Simulation summary

r²SCAN+D3(BJ) run on HfTa2Pt2S10 in C2/m, No. 12 finished: lattice parameter a = 13.07 Å, length of lattice vector b = 3.479 Å, lattice parameter c = 13.26 Å, crystallographic density Dx = 6.901 g/cm^3, average nearest-neighbour interatomic distance = 2.412 Å, interaxial angle β in the conventional cell = 93.14 deg
rVV10 run on Sn2TaSe4Te2 in C2/m, No. 12, -1% biaxial strain in the (001) plane finished: lattice parameter a = 13.90 Å, length of lattice vector b = 3.781 Å, lattice parameter c = 9.738 Å, crystallographic density Dx = 6.502 g/cm^3, average nearest-neighbour interatomic distance = 2.723 Å, distance from selenium to the closest atom in its first coordination shell = 2.637 Å